Computed values

Task: estimate the PW91 result for a (001) slab of titanium monoselenide (No. 62) (6.3 Å slab).
Answer: electron work function 4.05 eV

Task: estimate the PBE result for a (0001) slab of Pt2Si3 (No. 194) (6.0 Å slab).
Answer: electron work function 4.26 eV